Calculated properties

Fe2NiNO [I4mm, No. 107], (110) facet, 7.9 Å thick by DFT (LDA) (remark: doubtful: it includes the strain energy of another functional's geometry) → surface energy 1.58 J/m²